r²SCAN+rVV10 predicts that the etch step *RhCl2 + *Cl → RhCl3(g) (the Rh is an adatom, and takes Cl from the terrace) on Rh(111) with its terrace covered by 4.0 Cl per nm² (0.99 nm² slab cell) (remark: not checked against measurements; its electronic state is in doubt; r2SCAN+rVV10's magnetism here may be an artefact) has an E(adsorbed product, lowest form found) − E(reactant state) of -0.01 eV.